pentalithium aluminate (Li$_5$AlO$_4$) (space group P2/m, no. 10)
functional: DFT-PBEsol
arithmetic mean of the Voigt and Reuss shear moduli: 75.26 GPa
Young's modulus (Voigt–Reuss–Hill average): 184.6 GPa
Voigt-Reuss-Hill Poisson ratio ν$_{VRH}$: 0.226
longitudinal wave velocity of the polycrystalline aggregate: 8.934 km/s
aggregate shear-wave velocity V$_S$: 5.314 km/s

RaMgSbH (space group P3m1)
functional: PET-MAD-S 1.6 (machine-learned potential)
arithmetic mean of the Voigt and Reuss shear moduli: 18.06 GPa
Young's modulus (Voigt–Reuss–Hill average): 46.12 GPa
C11: 69.17 GPa
C12: 25.68 GPa
C13: 22.43 GPa
C33: 41.60 GPa

CdSnAsBi (space group I2$_1$2$_1$2$_1$, no. 24)
functional: PET-MAD-S 1.6 (machine-learned potential)
arithmetic mean of the Voigt and Reuss shear moduli: 17.13 GPa
Young's modulus (Voigt–Reuss–Hill average): 45.39 GPa
ω$_{max}$(Γ) of the simulation cell: 200.4 cm^-1
Voigt-Reuss-Hill Poisson ratio ν$_{VRH}$: 0.325
longitudinal wave velocity of the polycrystalline aggregate: 3.182 km/s
aggregate shear-wave velocity V$_S$: 1.621 km/s

orthorhombic BrIOSr2 (space group Ima2)
functional: SevenNet-l3i5+D3(BJ) (machine-learned potential)
arithmetic mean of the Voigt and Reuss shear moduli: 6.20 GPa
Young's modulus (Voigt–Reuss–Hill average): 17.38 GPa
ω$_{max}$(Γ) of the simulation cell: 455.6 cm^-1
mixing energy relative to Sr$_2$OI$_2$ and Sr$_2$OBr$_2$ in the Ibam structure: 9.184 meV/atom
Voigt-Reuss-Hill Poisson ratio ν$_{VRH}$: 0.401
longitudinal wave velocity of the polycrystalline aggregate: 2.889 km/s

TiRu$_2$Ge (space group P4/mmm, no. 123)
functional: GAM
arithmetic mean of the Voigt and Reuss shear moduli: 143.4 GPa
Young's modulus (Voigt–Reuss–Hill average): 353.8 GPa
C11: 393.1 GPa
C12: 135.7 GPa
C13: 134.4 GPa
C33: 394.2 GPa

Sc$_2$SbTe (space group R$\bar{3}$m, no. 166)
functional: PET-OMat-S (machine-learned potential)
arithmetic mean of the Voigt and Reuss shear moduli: 31.61 GPa
Young's modulus (Voigt–Reuss–Hill average): 81.13 GPa
C11: 103.6 GPa
C12: 36.42 GPa
C13: 48.78 GPa
C33: 86.97 GPa

InGa$_5$Se$_5$S (space group Cm, no. 8)
functional: PET-OMAD-S+D3(BJ) (machine-learned potential)
arithmetic mean of the Voigt and Reuss shear moduli: 22.76 GPa
Young's modulus (Voigt–Reuss–Hill average): 56.98 GPa
Voigt-Reuss-Hill Poisson ratio ν$_{VRH}$: 0.252

LuCuO$_2$ (space group P6$_3$/mmc, no. 194)
functional: optB88-vdW
arithmetic mean of the Voigt and Reuss shear moduli: 32.06 GPa
Young's modulus (Voigt–Reuss–Hill average): 88.41 GPa
C11: 183.6 GPa
C12: 61.36 GPa
C13: 87.91 GPa

BaC2 (space group C2/c)
functional: DFT-PBEsol
arithmetic mean of the Voigt and Reuss shear moduli: 8.15 GPa
Young's modulus (Voigt–Reuss–Hill average): 23.04 GPa
Voigt-Reuss-Hill Poisson ratio ν$_{VRH}$: 0.413
longitudinal wave velocity of the polycrystalline aggregate: 3.723 km/s
aggregate shear-wave velocity V$_S$: 1.435 km/s

CaRh3SiGe (space group P-6m2)
functional: PET-MAD-S 1.6 (machine-learned potential)
arithmetic mean of the Voigt and Reuss shear moduli: 89.29 GPa
Young's modulus (Voigt–Reuss–Hill average): 223.2 GPa
C11: 243.3 GPa
C12: 59.82 GPa
C13: 109.6 GPa
C33: 332.2 GPa

SrPtTe (space group I4$_1$md, no. 109)
functional: PET-OMat-S (machine-learned potential)
arithmetic mean of the Voigt and Reuss shear moduli: 18.50 GPa
Young's modulus (Voigt–Reuss–Hill average): 50.30 GPa
C11: 88.16 GPa
C12: 32.09 GPa
C13: 47.88 GPa
C33: 116.2 GPa

Sc$_3$RhNi$_2$ (space group P4/mmm, no. 123)
functional: MACE-MPA-0 (machine-learned potential)
arithmetic mean of the Voigt and Reuss shear moduli: 46.82 GPa
Young's modulus (Voigt–Reuss–Hill average): 123.7 GPa
C11: 190.2 GPa
C12: 76.95 GPa
C13: 78.87 GPa
C33: 186.6 GPa